At the r2SCAN shifted to the HSE06 gap level, LiAcNH (space group P4/nmm) shows an ordinary refractive index at 589 nm of 2.67 and a c-axis refractive index at 589 nm of 2.76. At the r2SCAN shifted to the HSE06 gap level, calcium dioxide (CaO2) (space group Pna21) shows a refractive index na at 589 nm of 1.74, an index of refraction along b at a wavelength of 589 nm of 1.73 and a c-axis refractive index at 589 nm of 1.82. Measurements on CaO2 (tetragonal, I4/mmm) find a refractive index of 1.895 (at 589 nm). At the r2SCAN shifted to the HSE06 gap level, Bi3TiSbO9 (space group P21) shows a refractive index at 8° from [001] at a wavelength of 589 nm of 2.33, an index of refraction along b at a wavelength of 589 nm of 2.34 and a refractive index at 589 nm nearly normal to the bc plane of 2.37. According to r2SCAN shifted to the HSE06 gap, NaGd2OsO6 (space group P21/c) has an index of refraction at 589 nm almost perpendicular to the ab-plane of 2.21, a n(589 nm) at 8° from the a axis of 2.24 and an index of refraction along b at a wavelength of 589 nm of 2.26.